formula	symmetry	system	method	remark	result
substitutional Mn at the Σ5(310)[001] symmetric tilt grain boundary in fcc Cu	-	one Mn atom per 0.20 nm² of boundary, pulled along its normal at 0 K with the lateral lattice held, 40-site bicrystal 3.6 Å across at its narrowest with boundaries 12 Å apart	r2SCAN	-	mean lateral stress (at the highest normal stress, tension positive) 12.2 GPa; shear stress on the boundary plane (at the highest normal stress) 0.0 GPa
Ir	Fm-3m	randomly placed Ag atoms on Ir sites, 12.0 per 100 lattice sites, atoms at rest, averaged over directions	LDA + Kubo-Greenwood on PBEsol geometries	-	residual resistivity 36.6 μΩ cm; residual resistivity per defect concentration 3.0 μΩ cm per % of sites
monoclinic ZrO2, space group P21/c, with Sn substituted on 6.25% of the cation sublattice	-	clamped to the polar phase's (001) plane at -2% biaxial strain, in its own lowest orientation, one quasi-random Zr30Sn2O64 cell	r2SCAN+rVV10	-	density 6.095 g/cm³; effective polar phonon frequency 365 cm-1
amorphous In-Ga oxide (In:Ga = 1:5)	-	O atom (bonded to 1 In and 2 Ga at 1.84 to 2.19 Å), defect-free, quenched sample 5	LAK on r2SCAN geometries	such values missed their lab check; a learned potential made the glass; the sign means little, as η is near 1	quadrupole coupling C_Q of ¹⁷O -5.40 MHz